Simulation summary

## Y3ONTe2 (space group Pnma), at 600 K
r²SCAN results
median speed (heat carriers along the worst direction): 1.6 km/s
median lifetime (heat carriers along the worst direction): 7.3 ps

## BaB₅O₇F₃ (space group Cmc2₁, No. 36), at 300 K
r²SCAN results
median speed (heat carriers along the best direction): 1.9 km/s
median lifetime (heat carriers along the best direction): 1.0 ps

## PbB₂O₃F₂ (space group P31m, No. 157), at 600 K
r²SCAN results
median speed (heat carriers along the best direction): 2.2 km/s
median lifetime (heat carriers along the best direction): 1.4 ps

## NaGe3P3 (space group Pmc21), at 300 K
r²SCAN results
median speed (heat carriers along the worst direction): 1.1 km/s
median lifetime (heat carriers along the worst direction): 17 ps

## KLiThSe3 (space group Cmcm), at 300 K
r2SCAN+rVV10 results
median speed (heat carriers along the worst direction): 1.0 km/s
median lifetime (heat carriers along the worst direction): 11 ps

## SnF₄ (tin(IV) fluoride) (space group I4/mmm, No. 139), at 300 K
r2SCAN+rVV10 results
median speed (heat carriers along the worst direction): 1.6 km/s
median lifetime (heat carriers along the worst direction): 2.8 ps

## AlAuSe₂ (space group Ibam, No. 72), at 300 K
r2SCAN+rVV10 results
median speed (heat carriers along the best direction): 1.7 km/s
median lifetime (heat carriers along the best direction): 7.7 ps

## LaRbSe₄ (space group P4/nbm, No. 125), at 300 K
r2SCAN+rVV10 results
median speed (heat carriers along the best direction): 1.5 km/s
median lifetime (heat carriers along the best direction): 6.5 ps

## ErSeO₃Cl (space group Pnma, No. 62), at 600 K
r²SCAN results
median speed (heat carriers along the best direction): 2.1 km/s
median lifetime (heat carriers along the best direction): 2.5 ps

## ZnSr₂As₂ (space group Cmc2₁, No. 36), at 300 K
r2SCAN+rVV10 results
median speed (heat carriers along the worst direction): 1.8 km/s
median lifetime (heat carriers along the worst direction): 7.7 ps

## Dy₂SrS₄ (space group Pnma, No. 62), at 300 K
r²SCAN results
median speed (heat carriers along the best direction): 1.6 km/s
median lifetime (heat carriers along the best direction): 8.5 ps

## NaTiF4 (space group Pbcn), at 300 K
r2SCAN+U results
median speed (heat carriers along the worst direction): 1.6 km/s
median lifetime (heat carriers along the worst direction): 3.1 ps

## ordered MgTe₀.₂Se₀.₈ (space group P3m1, No. 156), at 300 K
r2SCAN+rVV10 results
median speed (heat carriers along the best direction): 1.5 km/s
median lifetime (heat carriers along the best direction): 25 ps

## PaOI₂ (space group R3m, No. 160), at 300 K
r2SCAN+rVV10 results
median speed (heat carriers along the worst direction): 1.3 km/s
median lifetime (heat carriers along the worst direction): 56 ps

## TbNaS₂ (space group R3̄m, No. 166), at 300 K
r²SCAN results
median speed (heat carriers along the best direction): 1.7 km/s
median lifetime (heat carriers along the best direction): 7.9 ps

## 2H-molybdenum sulfide selenide (space group P6₃mc, No. 186), at 300 K
r2SCAN+rVV10 results
median speed (heat carriers along the best direction): 2.7 km/s
median lifetime (heat carriers along the best direction): 35 ps